triclinic C12H23BrO3 (P-1) by r2SCAN+rVV10 -> electric field gradient Vzz at Br 66.5 ×10²¹ V/m², (Vxx − Vyy)/Vzz at the Br site 0.01, absolute value of eQV_zz/h at the bromine nucleus 497 MHz, highest ν_NQR(Br) 248 MHz
tetragonal MnGaSn (I4/mmm) by DFT (r2SCAN) -> absolute value of eQV_zz/h at the gallium nucleus 10.1 MHz, highest ν_NQR(Ga) 5.04 MHz, electric field gradient Vzz at Sn -11.2 ×10²¹ V/m², (Vxx − Vyy)/Vzz at the Sn site 0.00
rhombohedral BaHgO2 (R-3m) by hybrid DFT (HSE06) -> calculated energy gap 3.98 eV
Sr2CaPt9 (R-3m) by DFT (r2SCAN) -> density of states at the Fermi energy 0.57 per eV per atom
tetragonal Ti3Co2Ir (P4/mmm) by DFT (r2SCAN) -> color coordinate L* 76, a* 0.00, CIE b* -2, CIELAB chroma C* 2
monoclinic KMnP4O12 (C2/m) by r2SCAN+U -> hole mass 13° off [10−1] 46 mₑ
orthorhombic Cu6InAl6 (Immm) by DFT (r2SCAN) -> Cu 3d electron count per atom (filled states) 9.7, copper 3d band centre (filled states only, Fermi level at zero) -3.93 eV, In 5s electron count per atom (filled states) 1.1, indium 5s band centre (filled states only, Fermi level at zero) -5.02 eV, In 5p electron count per atom (filled states) 2.0, indium 5p band centre (filled states only, Fermi level at zero) -4.64 eV
beta-silver iodate by r2SCAN+rVV10 -> Ag 4d electron count per atom (filled states) 9.9, centre of gravity of the occupied Ag 4d states with respect to the top of the valence band -1.60 eV, I 5p electron count per atom (filled states) 2.2, centre of gravity of the occupied I 5p states with respect to the top of the valence band -5.89 eV, O 2p electron count per atom (filled states) 4.9, centre of gravity of the occupied O 2p states with respect to the top of the valence band -3.40 eV
Sc2Zr (C2/m) by DFT (r2SCAN) -> density of states at the Fermi energy 0.96 per eV per atom
monoclinic C4H3O2N2I (P21) by r2SCAN+rVV10 shifted to the HSE06 gap -> RI (long-wavelength limit) 1.85, ε∞ 3.42, refractive index at 589 nm 1.91, long-wavelength birefringence 0.186, Δn at 589 nm 0.201, Abbe no. 20
Hf4IrGa3 (Pmm2) by DFT (r2SCAN) -> color coordinate L* 76, a* 2, CIE b* 4, CIELAB chroma C* 5
trigonal RbKTeO3 (P321) by DFT (r2SCAN) -> mean atomic volume 21.3 Å³/atom